Computed values

- InGaAlAs3 [Cm], (010) surface, 8.2 Å film: PBEsol avg. NN distance rNN 2.477 Å, height difference between the highest and lowest nuclei in the film 6.793 Å, shortest interatomic distance d_min 2.435 Å